Si–N bond cleavage in Si(NH2)3-N(SiH3)2 (a silicon nitride cluster model) by OH⁻ with N(CH3)4⁺ in aqueous solution (3 further explicit waters, etchant at 1 mol/L, its parts already together, associative path) was studied in B3LYP-D4/C-PCM (remark: this method missed its lab check; ωB97M-V's Si-N barriers are far below those from measured etch rates), where its rise in G at 25 °C evaluated between the same two points as the ωB97M-V barrier equals 64.6 kJ/mol.
Within B3LYP-D4/C-PCM, aqueous-phase V–O bond scission by HF + H3O⁺ in the V2O5 model cluster VO(OH)2-OVO(OH)2 (3 further explicit waters, etchant at 1 mol/L, its parts already together, a path on which the metal first binds the new group) (remark: this method missed its lab check; the metal has fewer neighbors than in many solids, so may react far more easily than its film; the metal may hold too few waters; ωB97M-V's barriers on metals are below measured ones; forms with a further bridge, which can be much lower, were left out) is found to have a rise in G at 25 °C evaluated between the same two points as the ωB97M-V barrier of 35.1 kJ/mol.
Within B3LYP-D4/C-PCM, Ge-Ge bond cleavage by F⁻ in the germanium cluster model Ge(GeH3)(OH)2-GeH3 in water (6 further explicit waters, etchant at 1 mol/L, associative path) (remark: this method missed its lab check; ωB97M-V's barriers for Ge and SiGe are far above those from measured etch rates) is found to have a rise in G at 25 °C evaluated between the same two points as the ωB97M-V barrier of 109.0 kJ/mol.
Within B3LYP-D4/C-PCM, the aqueous oxidation of the Si-H bond of Si(SiH3)F2-H (a cluster model of silicon) by peracetic acid with HF (3 further explicit waters, etchant at 1 mol/L, its parts already together, multistep oxidation) (remark: this method missed its lab check) is found to have a rise in G at 25 °C evaluated between the same two points as the ωB97M-V barrier of 57.8 kJ/mol.
Within B3LYP-D4/C-PCM, the wet-chemical oxidation of the Si-H bond of SiF3-H by H2O2 with added NH3 in aqueous solution (3 further explicit waters, etchant at 1 mol/L, its parts already together, multistep oxidation) (remark: this method missed its lab check) is found to have a rise in G at 25 °C evaluated between the same two points as the ωB97M-V barrier of 74.0 kJ/mol.
Ge–Si bond oxidation by aqueous H2O2/NH3 in the Ge(SiH3)2(OH)-SiH3 cluster model of SiGe (3 further explicit waters, etchant at 1 mol/L, its parts already together, multistep oxidation) was studied in B3LYP-D4/C-PCM (remark: this method missed its lab check; ωB97M-V's barriers for Ge and SiGe are far above those from measured etch rates), where its rise in G at 25 °C evaluated between the same two points as the ωB97M-V barrier equals 54.4 kJ/mol.
aqueous Ge–N bond cleavage by HF and H3O⁺ in the GeF3-NHGe(OH)3 cluster model of an oxidized germanium nitride surface (3 further explicit waters, etchant at 1 mol/L, its parts already together, associative path) was studied in B3LYP-D4/C-PCM (remark: this method missed its lab check; rough, as its top isn't a saddle), where its rise in G at 25 °C evaluated between the same two points as the ωB97M-V barrier equals 55.6 kJ/mol.
Within B3LYP-D4/C-PCM, the water-phase oxidation of Si-Si in the silicon model cluster SiH2F-SiH3 by peroxyacetic acid with HF (3 further explicit waters, etchant at 1 mol/L, its parts already together, multistep oxidation) (remark: this method missed its lab check) is found to have a rise in G at 25 °C evaluated between the same two points as the ωB97M-V barrier of 58.5 kJ/mol.
the aqueous cleavage of the Ge-Si bond of GeH2(SiH3)-SiH3 (a cluster model of SiGe) by water (no further explicit waters, etchant at 1 mol/L, direct path with no adduct) was studied in B3LYP-D4/C-PCM (remark: this method missed its lab check; ωB97M-V's barriers for Ge and SiGe are far above those from measured etch rates), where its rise in G at 25 °C evaluated between the same two points as the ωB97M-V barrier equals 219.6 kJ/mol.
Within B3LYP-D4/C-PCM, the aqueous cleavage of the Sn-O bond of SnF3-OSn(OH)3 (a cluster model of SnO2) by OH⁻ (3 further explicit waters, etchant at 1 mol/L, hydrolysis) (remark: this method missed its lab check; the metal has fewer neighbors than in many solids, so may react far more easily than its film; the metal may hold too few waters; ωB97M-V's barriers on metals are below measured ones; forms with a further bridge, which can be much lower, were left out) is found to have a rise in G at 25 °C evaluated between the same two points as the ωB97M-V barrier of 75.6 kJ/mol.
the aqueous oxidation of the Si-H bond of Si(CH3)3-H (a cluster model of hydrogen-rich SiC or SiCO) by HO2⁻ (3 further explicit waters, etchant at 1 mol/L, multistep oxidation) was studied in B3LYP-D4/C-PCM (remark: this method missed its lab check), where its rise in G at 25 °C evaluated between the same two points as the ωB97M-V barrier equals 109.8 kJ/mol.
the aqueous cleavage of the Si-C bond of SiF3-CH2SiH3 (a cluster model of SiC or SiCO) by water (helped by ethylenediamine) (3 further explicit waters, etchant at 1 mol/L, associative path) was studied in B3LYP-D4/C-PCM (remark: this method missed its lab check), where its rise in G at 25 °C evaluated between the same two points as the ωB97M-V barrier equals 149.0 kJ/mol.
the aqueous cleavage of the W-O bond of WO2(OH)-OWO2OH (a cluster model of WO3) by water (helped by NH3) (3 further explicit waters, etchant at 1 mol/L, hydrolysis) was studied in B3LYP-D4/C-PCM (remark: this method missed its lab check; the vibrations don't confirm a saddle; the metal has fewer neighbors than in many solids, so may react far more easily than its film; the metal may hold too few waters; ωB97M-V's barriers on metals are below measured ones; forms with a further bridge, which can be much lower, were left out), where its rise in G at 25 °C evaluated between the same two points as the ωB97M-V barrier equals 58.4 kJ/mol.
the wet-etch step in which aqueous F⁻ breaks the W-O bond of the WO3 cluster model WO2(OH)-OWO2OH (no further explicit waters, etchant at 1 mol/L, a path on which the metal first binds the new group) was studied in B3LYP-D4/C-PCM (remark: this method missed its lab check; the metal has fewer neighbors than in many solids, so may react far more easily than its film; the metal may hold too few waters; with so few waters the barrier may be far off; ωB97M-V's barriers on metals are below measured ones; forms with a further bridge, which can be much lower, were left out), where its rise in G at 25 °C evaluated between the same two points as the ωB97M-V barrier equals 30.2 kJ/mol.
the aqueous cleavage of the Si-N bond of Si(NH2)(OH)2-NHSiH3 (a cluster model of silicon nitride) by H3PO4 with H3O⁺ (3 further explicit waters, etchant at 1 mol/L, its parts already together, associative path) was studied in B3LYP-D4/C-PCM (remark: this method missed its lab check; probably overstates the barrier, as another protonated group would leave first; ωB97M-V's Si-N barriers are far below those from measured etch rates), where its rise in G at 25 °C evaluated between the same two points as the ωB97M-V barrier equals 13.3 kJ/mol.
the aqueous cleavage of the Si-Br bond of Si(SiH3)3-Br (a cluster model of silicon after a halogen's etch) by water (helped by HF) (3 further explicit waters, etchant at 1 mol/L, associative path) was studied in B3LYP-D4/C-PCM (remark: this method missed its lab check; another of the molecules may react from a side branch more easily; rough, as its top isn't a saddle), where its rise in G at 25 °C evaluated between the same two points as the ωB97M-V barrier equals 43.4 kJ/mol.